Simulation summary

We ran MEAM (force field) on a (100)-oriented surface of Pd$_{2}$Ni$_{3}$ (C2/m) (3.7 Å film) and found that its E$_{surf}$ is 1.7 J m-2. We ran RPBE on the (001) surface of CoCu5 (P2/m) (6.2 Å film) and found that its E$_{vac}$ − E$_{F}$ is 4.7 eV. When the (001) surface of rock-salt HfN (Fm-3m) (4.5 Å film) is calculated with RPBE (remark: doubtful: it includes the strain energy of another functional's geometry), the E$_{surf}$ is 1.4 J m-2. We ran Stillinger-Weber (force field) on ordered Cd$_{0.75}$Zn$_{0.25}$Se$_{0.25}$S$_{0.75}$ (Pmm2) and found that its modulus of rigidity (Hill average) is 39.28 GPa, its aggregate Young's modulus Y (VRH) is 98.09 GPa and its ΔE$_{mix}$ vs. Pmm2 Cd$_{3}$ZnSe$_{4}$ and Pmm2 Cd$_{3}$ZnS$_{4}$ is 5.256 meV atom⁻¹. We ran r²SCAN on a neutral vacancy on the F sublattice in ordered Rb$_{0.5}$Na$_{0.5}$F (R$\bar{3}$m) (28-atom cell) and found that its mean radial shift ⟨Δr⟩ of the defect's first neighbours (negative if inward) is 0.100 Å and its maximum host-atom displacement is 0.127 Å. When Ti$_{2}$HfCN$_{2}$ (Imm2) is calculated with GGA-PBEsol, the unit-cell parameter a is 3.081 Å, the lattice constant b is 4.337 Å and the c lattice constant is 9.247 Å. When a (11$\bar{2}$0)-oriented surface of ordered Cd$_{0.2}$Hg$_{0.2}$Zn$_{0.6}$S (R3m) (3.9 Å film) is calculated with rev-vdW-DF2, the VBM depth below vacuum is 6.0 eV. When a neutral vacancy on the Mg sublattice in ordered Mg$_{0.5}$Zn$_{0.5}$S$_{0.5}$Se$_{0.5}$ (P3m1) (36-atom cell, from the pure elements) is calculated with MACE-MPA-0+D3(BJ) (machine-learned potential), the E$_{f}$ is 4.3 eV. We ran HSE on a neutral P-on-In antisite in ordered In$_{0.25}$Ga$_{0.5}$Al$_{0.25}$P (Amm2) (32-atom cell) and found that its calculated maximum bandgap in the neighbourhood of the Fermi energy is 1.039 eV and its calculated occupied-unoccupied gap is 0.533 eV. When B2 MgAg (Pm$\bar{3}$m) is calculated with PBE+D4, the average DOS within approximately ±0.4 eV of the Fermi level is 0.269 states/eV per atom. When Sn$_{2}$NBr (Pmn2$_{1}$) is calculated with PET-MAD-S 1.6+D3(BJ) (machine-learned potential), the K$_{0}$ is 28 GPa. When a (001)-oriented surface of fcc Ni (3.5 Å film) is calculated with DFT-LDA, the average DOS within approximately ±0.2 eV of the Fermi level is 1.753 states/eV per atom, the degree of spin polarisation around E$_{F}$ is -80.05 % and the largest atomic spin magnetic moment is 0.718 μB.